Calculated properties

| formula | space group | system | functional | remark | result |
|---|---|---|---|---|---|
| Cs<sub>2</sub>Au<sub>2</sub>Cl<sub>5</sub> | P-1 | - | rev-vdW-DF2 | - | energy of formation -1.2 eV/atom |
| PtSe<sub>2</sub> | Fd-3m | - | HSE06 | - | computed least direct gap 1.59 eV |
| BaCdTe<sub>2</sub> | P2<sub>1</sub>/c | - | r2SCAN+rVV10 | - | net moment 0.0 μB/atom |
| WOBr<sub>4</sub> | I4 | - | r2SCAN+rVV10 | - | computed Kane energy of the transition across the least direct gap 1.57 eV; computed height of the onset of absorption above the band gap 0.00 eV |
| ordered SnSe<sub>0.5</sub>S<sub>1.5</sub> | R-3m | - | r2SCAN+rVV10 | - | density 4.71 g/cm³; energy above competing phases 8 meV/atom; cohesive energy 3.64 eV/atom |
| CsZr<sub>2</sub>Te<sub>6</sub> | Immm | - | LDA | - | volume 31 Å³/atom |
| PtCuBe2 | P4/mmm | - | r2SCAN | - | logarithmic mean energy of the phonons that couple in r2SCAN 15.1 meV; London penetration depth without defects in r2SCAN 32 nm; coherence length without defects in r2SCAN 292 nm; spread of the superconducting gap over the Fermi surface in r2SCAN 55 %; product of λ and the phonons' mean square energy in r2SCAN 419 meV² |
| TlHg2SbF6 | P-31m | - | r2SCAN+rVV10 | - | net moment 0.0 μB/atom |
| Ca<sub>3</sub>Ag<sub>7</sub>Ga<sub>2</sub> | C2/m | NM calculation | r2SCAN | - | density 6.80 g/cm³; cohesive energy 2.95 eV/atom; states at Fermi level 0.421 per eV per atom |
| TlGe<sub>3</sub>AsSe<sub>5</sub> | P1 | - | r2SCAN+rVV10 | - | volume 27 Å³/atom |
| MnNiCuGe2 | Pmma | - | r2SCAN | - | density 7.60 g/cm³; cohesive energy 4.02 eV/atom; states at Fermi level 0.37 per eV per atom |
| LiBaAuBiAs | P4/nmm | - | r2SCAN | - | phonon-limited resistivity at 300 K along the best direction 26.76 μΩ cm; ratio of the highest to the lowest resistivity by direction 23.02; phonon-limited resistivity at 77 K by Ziman's formula in r2SCAN 9.09 μΩ cm; rise of the phonon-limited resistivity with temperature at 300 K in r2SCAN 0.34 % per K; Drude lifetime of the electrons at 300 K in r2SCAN 8.2 fs; plasma energy in r2SCAN 3.90 eV |
| Na2AgP | Cmcm | - | r2SCAN, quasi-harmonic to first order | - | mean linear thermal expansion at 300 K by r2SCAN 27.0 10⁻⁶/K; mean Grüneisen parameter at 300 K by r2SCAN 1.49 |
| Rb<sub>2</sub>NaScF<sub>6</sub> | Fm-3m | - | HSE06 | - | computed least direct gap 9.38 eV |
| Cr<sub>2</sub>SeS<sub>2</sub> | C2/c | - | LAK | - | computed excess of the least direct gap over the band gap in LAK 0.13 eV |
| CaSbS<sub>2</sub>I | C2/m | - | rev-vdW-DF2 | - | volume 28 Å³/atom |
| Mn<sub>8</sub>Al<sub>3</sub>B<sub>6</sub> | Cmmm | - | r2SCAN | the magnetic order is undecided | largest atomic moment 3.20 μB; magnetisation 0.00 T; size of the spin polarisation at Fermi level 0.0 %; lead of parallel spins over the best other order -13 meV per magnetic atom |
| CaPt<sub>2</sub>Ge<sub>2</sub> | P4/nmm | - | PBEsol | - | energy of formation -0.8 eV/atom |
| Ti<sub>2</sub>NbRe | Fm-3m | - | r2SCAN | - | mean absorption of a small sphere in water from 700 to 1350 nm 5.6 μm² per μm³; mean absorption of a small sphere in water from 400 to 700 nm 13.0 μm² per μm³ |
| defect chalcopyrite CdGa<sub>2</sub>S<sub>4</sub> | I-4 | - | r2SCAN+rVV10 | - | net moment 0.0 μB/atom |
| 2H-MoS<sub>2</sub> | P6<sub>3</sub>/mmc | - | r2SCAN+D4 | - | computed Kane energy of the transition across the least direct gap 2.76 eV; computed height of the onset of absorption above the band gap 0.68 eV |
| SrMgH<sub>4</sub> | Cmc2<sub>1</sub> | - | HSE06 | - | computed band gap 3.7 eV |
| ordered HgTe<sub>0.5</sub>S<sub>0.5</sub> | I-42d | - | r2SCAN+rVV10 | - | density 7.80 g/cm³; energy above competing phases 35 meV/atom; cohesive energy 1.93 eV/atom; states at Fermi level 0.00 per eV per atom |
| Hf<sub>4</sub>Ti<sub>2</sub>C | R-3m | - | r2SCAN | - | density 10.62 g/cm³; cohesive energy 6.37 eV/atom; states at Fermi level 0.54 per eV per atom |
| BaCdSb<sub>2</sub> | I4/mmm | - | r2SCAN+rVV10 | - | share of sunlight that a flat surface absorbs 55 %; plasmonic quality −ε1/ε2 at 555 nm 0.00; reflectance at 555 nm 28 %; transmittance of daylight through a film 10 nm thick 46 %; contrast of the reflectance between polarisations at 555 nm 13 points |
| Cs<sub>2</sub>HfF<sub>6</sub> | P-3m1 | gap: HSE06, wavelength: 589, thickness: 500 | r2SCAN with independent particles and HSE06's gap, at 589 nm | - | refractive index at 589 nm, if that lies below the direct gap 1.52; birefringence at 589 nm, if that lies below the direct gap 0.017 |
| LiBeAs | P4/nmm | - | a calculation of effective masses (r2SCAN on HSE06's structure, without spin-orbit coupling) | - | mean hole mass 0.32 mₑ; density-of-states mass of the electrons 0.50 mₑ; electron mass in the lightest direction 0.23 mₑ; electron mass in the heaviest direction 2.51 mₑ; electrons' distance to the next band at their edge 1.29 eV; density-of-states mass of the holes 1.82 mₑ |
| BaZr(PO4)2 | P-3m1 | - | r2SCAN | - | electronic permittivity 2.94 |
| SrTl<sub>7</sub> | Fm-3m | wavelength: 532, thickness: 10 | PBEsol | - | yellowness b* 0.00; chroma C* 1; share of sunlight that a flat surface absorbs 18 %; transmittance of daylight through a film 10 nm thick 25 %; width of the hyperbolic range of photon energy 0.00 eV; contrast of the reflectance between polarisations at 532 nm 0 points |
| ThMg<sub>2</sub>C<sub>2</sub> | P-3m1 | - | r2SCAN+rVV10 | - | density 6.46 g/cm³; energy above competing phases 134 meV/atom; cohesive energy 5.19 eV/atom |
| RhPb<sub>2</sub> | I4/mcm | - | r2SCAN with the coupling to phonons | - | Sommerfeld coefficient γ in r2SCAN 5.29 mJ/(mol K²) |
| CuSi<sub>2</sub>P<sub>3</sub> | Imm2 | - | HSE06 | - | computed least direct gap 0.26 eV |